Calculated properties

[GGA-PBEsol] Ba4Zn3CdSn4 (space group Imm2): density of states within about 0.4 eV of the Fermi level = 0.395 states/eV per atom, shear modulus (Hill average) = 25.48 GPa, Young's modulus (Hill average) = 62.69 GPa, highest zone-centre vibration of the computed cell = 181.0 cm⁻¹, Poisson's ratio (Hill average) = 0.231, longitudinal speed of sound in a polycrystal = 3.502 km/s
[LDA] Ti2MnFePt4 (space group Cmmm): density of states within about 0.4 eV of the Fermi level = 0.818 states/eV per atom, spin polarisation near the Fermi level = -37.14 %, largest spin moment on one atom = 3.056 μB